First-principles data

We ran PET-OMat-S (machine-learned potential) on cubic double perovskite ReZnBa₂O₆ and found that its volume is 14 Å³ per atom.
We ran HSE06@PBE on a nanosheet of GeSb₂SeTe₃ (-0.5% equibiaxial in-plane strain) and found that its theoretical band gap is 0.7 eV.
We ran PBEsol on rhombohedral Pb₄GeSeTe₄ in R3m (+0.8% (0001) biaxial strain) and found that its strain normal to the (0001) plane is -0.846 %.
We ran PBEsol on MnCoPtNi in Pmmm and found that its mean Fermi velocity is 2.549 10⁵ m/s and its largest spin moment on one atom is 2.783 μB.
When orthorhombic HgSnSeTe in Pmm2 (uniaxially strained by +1.5% along [010]) is calculated with rSCAN, the density of states within about 0.2 eV of the Fermi level is 0.184 states/eV per atom, the mean Fermi velocity is 7.035 10⁵ m/s, the energy relative to the unstrained cell is 1.620 meV/atom and the uniaxial stress, positive in tension is 1.211 GPa.
When C in Fd-3m is calculated with PET-OMAD-S (machine-learned potential) (remark: without LO-TO splitting), the highest zone-center phonon is 1272 cm⁻¹. As measured, it has a highest zone-centre phonon of 1332 cm⁻¹ (diamond, single crystal, Raman).
When monoclinic Ni₃PdGeSi₃ in Pm is calculated with LDA, the density of states within about 0.2 eV of the Fermi level is 0.307 states/eV per atom.
When orthorhombic NbW₂TiO₈ in Pmmm (uniaxially strained by +3% along [010]) is calculated with MACE-MPA-0 (machine-learned potential) (remark: doubtful: it relaxed to a cell whose proportions differ from the given one's by over 8%), the volume is 12 Å³ per atom.
We ran LDA on hexagonal MoSeTe in P6̄m2 (+2% (0001) biaxial strain) and found that its volume is 23 Å³ per atom.
When orthorhombic ordered In₀.₅Ga₀.₅S in Pmn2₁ (in the InGaSe₂ lattice) is calculated with WC, the theoretical smallest direct gap is 1.387 eV.
When tetragonal ordered Ga₀.₅Al₀.₅N in P4/mmm (-0.8% (001) biaxial strain) is calculated with PBEsol, the volume is 9 Å³ per atom.
We ran PET-OMAD-S (machine-learned potential) on monoclinic ordered Sn₀.₅Si₂.₅Ge₂C in Pm (-1.5% (001) biaxial strain) and found that its volume is 17 Å³ per atom.